crystal & space group & case & functional & result \\
\hline
intermetallic Sc2CoAl8 (100) surface & P4/mmm, #123 & Sc2CoAl3 termination above 5 Al and, on the other side, 5 Al termination above Sc2CoAl3 & r2SCAN & mean surface energy 1.64 J/m²; mean tensile surface stress averaged over directions 1.6 N/m \\
tantalum hydride TaH & Cccm, #66 & (110) surface, TaH2 termination above Ta and, on the other side, Ta termination above TaH2 & r2SCAN & mean surface energy 2.45 J/m²; mean tensile surface stress averaged over directions 1.9 N/m \\
intermetallic Ca8Al3 (001) surface & P-1, #2 & half a plane of Ca termination above Ca and, on the other side, half a plane of Ca termination above 3 Ca & r2SCAN & mean surface energy 0.64 J/m²; mean tensile surface stress averaged over directions 0.8 N/m \\
intermetallic TaW8Mo3 (100) surface & C2/m, #12 & half a plane of TaMo termination above WMo & r2SCAN & mean surface energy 3.78 J/m²; mean tensile surface stress averaged over directions 3.6 N/m \\
lithium neodymium silicide Li2Nd2Si3 & Cmcm, #63 & (010) surface, half a plane of Nd termination above 2 Li and, on the other side, half a plane of Nd termination above 2 Si & r2SCAN & mean surface energy 1.16 J/m²; mean tensile surface stress averaged over directions 0.8 N/m \\
Cu2ZnSnTeSe3 (110) surface & Cm, #8 & half a plane of Te termination above Zn and, on the other side, half a plane of Te termination above Cu & r2SCAN+rVV10 & mean surface energy 0.70 J/m²; mean tensile surface stress averaged over directions 0.4 N/m \\
Ag2MgFeF7 & Imma & (110) surface, ending in half a plane of F over F and F & r2SCAN+U & mean surface energy 0.63 J/m²; filled surface states above valence top 0.37 eV; empty surface states below conduction bottom 0.38 eV; mean tensile surface stress averaged over directions 1.0 N/m \\
zinc iridium sulfide ZnIr2S4 & Fd-3m, #227 & (110) surface, S termination above Ir and, on the other side, ZnIrS2 termination above S & r2SCAN & mean surface energy 1.24 J/m²; mean tensile surface stress averaged over directions 0.1 N/m \\
langasite-type La3Zn3Ge2SbO14 (01-11) surface & - & O termination above Zn and, on the other side, La termination above 2 O & r2SCAN & mean surface energy 1.26 J/m²; empty surface states below conduction bottom 0.15 eV; mean tensile surface stress averaged over directions 0.8 N/m \\
intermetallic Y5Al (101) surface & P4/mmm, #123 & Y termination above Y and Y and, on the other side, YAl termination above Y & r2SCAN & mean surface energy 1.10 J/m²; mean tensile surface stress averaged over directions 0.9 N/m \\
bismuth scandium sulfide BiSc3S6 & P2_1/m, #11 & (100) surface, S termination above Sc and S and, on the other side, S termination above Sc, S and S & r2SCAN & mean surface energy 0.55 J/m²; empty surface states below conduction bottom 0.21 eV; mean tensile surface stress averaged over directions 0.0 N/m \\
Sr2InGa7 & P-4m2 & (001) surface, ending in half a plane of Sr over Ga and 2 Ga and, on the other side, ending in half a plane of Sr over Ga and InGa & r2SCAN & mean surface energy 0.96 J/m²; mean tensile surface stress averaged over directions 1.1 N/m \\
ordered Ba0.5Ca0.5Sb2 (10-2) surface & Pm, #6 & Sb termination above CaSb and, on the other side, Sb termination above Sb and Ba & r2SCAN+rVV10 & mean surface energy 0.49 J/m²; mean tensile surface stress averaged over directions 0.8 N/m \\
AgHg2GaSe4 & I-42m & (110) surface, ending in AgGaSe2 over Se and, on the other side, ending in Se over 2 Hg & r2SCAN+rVV10 & mean surface energy 0.39 J/m²; mean tensile surface stress averaged over directions 0.5 N/m \\
intermetallic MnNi4Ga3 (10-11) surface & R-3m, #166 & half a plane of Ga termination above Ni, Ga, Ni and Ga and, on the other side, half a plane of Ga termination above Ni and Mn & r2SCAN & mean surface energy 1.86 J/m²; mean tensile surface stress averaged over directions 2.4 N/m \\
samarium magnesium hydride SmMg2H7 & P4_12_12, #92 & (101) surface, 3 H termination above H and, on the other side, H termination above 2 H & r2SCAN & mean surface energy 0.66 J/m²; filled surface states above valence top 0.10 eV; mean tensile surface stress averaged over directions 0.9 N/m \\
lanthanum chromium antimonide LaCrSb3 & Pbcm, #57 & (110) surface, Sb termination above Sb and La and, on the other side, La termination above Sb, 2 Sb, Sb and La & r2SCAN+rVV10 & mean surface energy 0.87 J/m²; mean tensile surface stress averaged over directions 0.9 N/m \\
HfIn & P4/mmm & (001) surface, ending in Hf over In and, on the other side, ending in In over Hf & r2SCAN & mean surface energy 1.87 J/m²; mean tensile surface stress averaged over directions 1.5 N/m \\
La2RuPd3Ge4 & P-4m2 & (001) surface, ending in La over Ge and, on the other side, ending in Pd over 2 Ge & r2SCAN & mean surface energy 1.46 J/m²; mean tensile surface stress averaged over directions 1.0 N/m \\
vanadium oxide VO3 & C2/m, #12 & (100) surface, VO2 termination above O and, on the other side, O termination above O & r2SCAN+rVV10 & mean surface energy 0.27 J/m²; mean tensile surface stress averaged over directions 0.6 N/m \\
SrZn2 & Imma & (110) surface, ending in half a plane of Sr over Zn & r2SCAN & mean surface energy 0.87 J/m²; mean tensile surface stress averaged over directions 0.3 N/m \\
La6Ge2Te3Se (100) surface & C2/m, #12 & La termination above TeSe and, on the other side, LaGeTe termination above La & r2SCAN+rVV10 & mean surface energy 0.72 J/m²; mean tensile surface stress averaged over directions 0.9 N/m \\
Ti8ON4 & P-4m2 & (101) surface, ending in Ti2ON over Ti2N2 and, on the other side, ending in 2 Ti over Ti2N & r2SCAN & mean surface energy 2.29 J/m²; mean tensile surface stress averaged over directions 1.6 N/m \\
Ba3ZnNb2O9 & P-3m1 & (10-10) surface, ending in half a plane of BaZnO over 2 O & r2SCAN & mean surface energy 1.04 J/m²; mean tensile surface stress averaged over directions 0.0 N/m \\